Calculated properties

Formula; System; Theory; Remark; Core-level Ir 4f7/2 binding energy (from the Fermi level, calibrated to one measured line) [eV]; Core-level Ir 4f7/2 binding-energy shift (relative to the substrate's own line) [eV]
Ir(111)-(2×2)-O (θ = 1/4, fcc sites); "surface Ir atom (bonded to 9 Ir, and to I of the adsorbate; 1.2 Å below the adsorbate-free surface's top heavy atom) beside intact adsorbed SiH2I2, at a coverage of 0.98/nm²"; PBEsol ΔSCF on r²SCAN+rVV10 geometries; "its lab check passed, but had no case like this; at best metastable, as a reacted form is lower"; 60.41; -0.39